Computed values

compound & symmetry & system & functional & remark & result & experiment \\
\hline
Hf$_{2}$ZrSn$_{2}$S$_{10}$ & Cm, #8 & neutral Zr$_{Sn}$ (site 2 of 2), 30-atom supercell, referenced to the pure elements & HSE06+D3(BJ) & doubtful: it includes the strain energy of another functional's geometry & formation enthalpy -3.84 eV & - \\
UCo3 & C2/m & Ni substituting for Co (site 1 of 3), 1 in 27 & HSE06 hybrid DFT & doubtful: it includes the strain energy of another functional's geometry & substitutional energy -0.64 eV & - \\
Mn$_{2}$FeB$_{2}$ (101) surface & P4/mbm, #127 & 6.4-Å-thick slab & DFT (PBEsol) & - & electronic density of states near the Fermi level (within about 0.2 eV) 0.806 states/eV per atom; spin polarisation near the Fermi level 15.94 %; maximum spin magnetic moment on a single atom 2.949 μB & - \\
WCu5PtNi & I4mm & - & DFT (PBEsol) & - & enthalpy of formation 0.18 eV atom⁻¹ & - \\
Al2AsSb & C2/m & Se substituting for Sb, 1 in 18 & DFT-LDA & doubtful: it includes the strain energy of another functional's geometry & substitutional energy -1.31 eV & - \\
Ti3Pd2 & P4/mmm & (110) surface, 6.0 Å film & r²SCAN+rVV10 & - & electronic density of states near the Fermi level (within about 0.2 eV) 0.977 states/eV per atom; spin polarisation near the Fermi level 26.25 %; maximum spin magnetic moment on a single atom 1.155 μB & - \\
CsKNaP & P-3m1 & - & mBEEF & - & calculated max. energy gap near E$_{F}$ 1.005 eV; calculated highest occupied to lowest unoccupied eigenvalue gap 1.005 eV & - \\
ScHfAu$_{4}$ (010) surface & C2/m, #12 & 5.3-Å-thick slab & PET-OMat-S (machine-learned potential) & - & E$_{surf}$ 1.64 J/m^2 & - \\
Ga2Al3PAs4 & R3m & Be substituting for Al (site 2 of 3), 1 in 21 & PET-OMat-S (machine-learned potential) & - & substitutional energy 0.76 eV & - \\
UReB4 & Cmmm & (010) surface, 4.6 Å film & r2SCAN meta-GGA & - & average nearest-neighbour interatomic distance 1.999 Å; slab thickness between the outermost nuclei 3.472 Å; shortest interatomic distance 1.718 Å & - \\
ZrNiSi (11$\bar{2}$0) surface & P6$_{3}$mc, #186 & 8.0-Å-thick slab & DFT-LDA & doubtful: it includes the strain energy of another functional's geometry & E$_{surf}$ 2.64 J/m^2 & - \\
AgSnSiAs$_{3}$ & P1, #1 & - & DFT-LDA & - & enthalpy of formation 0.03 eV atom⁻¹ & - \\
Ni$_{2}$GaO$_{4}$ & I4$_{1}$/amd, #141 & Co$_{Ni}$, 1-in-8 replacement & HISS & - & electronic density of states near the Fermi level (within about 0.4 eV) 0.070 states/eV per atom; spin polarisation near the Fermi level 100 %; net spin magnetisation per cell 11 μB; maximum spin magnetic moment on a single atom 1.746 μB & - \\
B2 FeSi & - & - & DFT-LDA & - & electronic density of states near the Fermi level (within about 0.2 eV) 0.351 states/eV per atom; average electron speed at the Fermi level 1.926 10⁵ m/s & - \\
MgSc6In & P4/mmm & Ta substituting for Sc (next to 2 In, 2 Mg and 8 Sc), 1 in 24 & r2SCAN meta-GGA & - & electronic density of states near the Fermi level (within about 0.4 eV) 1.299 states/eV per atom & - \\
Pd6NiAl2 & Fmmm & - & SOGGA & - & electronic density of states near the Fermi level (within about 0.2 eV) 0.614 states/eV per atom & - \\
Ti$_{3}$W$_{4}$ (0001) surface & R$\bar{3}$m, #166 & 19.0-Å-thick slab & WC & doubtful: it includes the strain energy of another functional's geometry & E$_{surf}$ 3.47 J/m^2 & - \\
ZrTa4Co & P4/mmm & - & HSE06 hybrid DFT & - & electronic density of states near the Fermi level (within about 0.4 eV) 0.866 states/eV per atom & - \\
C40 TaGe2 & P6422 & (0001) surface, 6.7 Å film & DFT (PBEsol) & - & WF 4.37 eV & - \\
Na$_{3}$BaSr$_{2}$AsSb$_{2}$ & Amm2, #38 & - & mBJ & - & electron effective mass 0.42 m0 & - \\
Ba3Fe3Si2TaO14 & P321 & neutral Si interstitial, 46-atom cell, from the pure elements & BEEF-vdW & not the ground state; doubtful: it includes the strain energy of another functional's geometry & formation enthalpy -2.19 eV & - \\
NdNi2P2 & No. 139 & point defect Ca_{Nd}, 1 out of 5 & DFT (PBEsol) & - & spin polarisation near the Fermi level 65.36 %; net spin magnetisation per cell 12.4 μB; maximum spin magnetic moment on a single atom 3.069 μB & - \\
BeCdHg$_{6}$Se$_{8}$ & P$\bar{4}$2m, #111 & neutral Hg$_{i}$, 32-atom supercell, referenced to the pure elements & HSE06 hybrid DFT & doubtful: it includes the strain energy of another functional's geometry & formation enthalpy 2.21 eV & - \\
In$_{5}$AlP$_{6}$ & Pmm2, #25 & - & r2SCAN meta-GGA & - & lattice parameter a 4.120 Å; length of lattice vector b 12.38 Å; lattice constant c 5.821 Å & - \\
BaTiNiAs$_{2}$ & I$\bar{4}$m2, #119 & - & PET-OMat-S (machine-learned potential) & - & V/N 22.1 Å³/atom & - \\
CaZnIn5 & P4/mmm & Hg substituting for Zn, 1 in 4 & HSE06 hybrid DFT & - & electronic density of states near the Fermi level (within about 0.4 eV) 0.367 states/eV per atom & - \\
LaAg$_{6}$Al$_{2}$ & P4/mmm, #123 & - & SCAN & - & electronic density of states near the Fermi level (within about 0.4 eV) 0.403 states/eV per atom & - \\
SrHOCl (11$\bar{2}$0) surface & P6$_{3}$mc, #186 & 4.1-Å-thick slab & AM05 & - & ionisation energy 5.86 eV & - \\
NbNi$_{2}$Al$_{3}$ & P4/mmm, #123 & - & SCAN & - & electronic density of states near the Fermi level (within about 0.4 eV) 0.399 states/eV per atom & - \\
Cr$_{2}$CuAgSbS$_{6}$ & C2, #5 & - & DFT-LDA & doubtful: it includes the strain energy of another functional's geometry & mixing energy relative to Cr$_{2}$Ag$_{2}$SbS$_{6}$ and Cr$_{2}$Cu$_{2}$SbS$_{6}$ in the C2/m structure 7.260 meV/atom & - \\
B$_{4}$PAs$_{2}$Sb & Cm, #8 & - & DFT (PBEsol) & - & hole conductivity effective mass (directional harmonic mean) 0.250 m0; modulus of rigidity (Hill average) 121.5 GPa; aggregate Young's modulus Y (VRH) 280.9 GPa; Poisson's ratio (Hill) 0.156; theoretical Vickers hardness (H$_{v}$, empirical model) 18.35 GPa & - \\
galena (PbS) & - & - & MACE-MPA-0 (machine-learned potential) & - & enthalpy of formation -0.54 eV atom⁻¹ & formation enthalpy = -100.4 kJ/mol (298 K) \\